First-principles data

ZrPbY2O6 (R32) / PBEsol / computed smallest direct gap: 1.903 eV
Zr2PbBaO6 (Amm2) / HSEsol / computed smallest direct gap: 4.608 eV
BNO4 (I-4) / HSE06 / computed smallest direct gap: 8.908 eV
defect chalcopyrite Al2ZnSe4 / HSE06@PBE / computed smallest direct gap: 3.033 eV; vs lab value: band gap = 3.5 eV (single crystal, 298 K)
TiS2, freestanding sheet, constrained to the HfS2 lattice / HSE06 / computed smallest direct gap: 1.442 eV
LiC (Immm) / GW (G0W0 from PBE) / computed smallest direct gap: 5.663 eV
ordered Hf0.5Zr0.5O2 (P-4m2), (001) biaxial strain, ε_∥ = +3%, ε_⊥ = 0 / HSE06@PBE / computed smallest direct gap: 5.888 eV
bulk Janus 3R-MoSSe / HSE06@PBE / computed smallest direct gap: 2.204 eV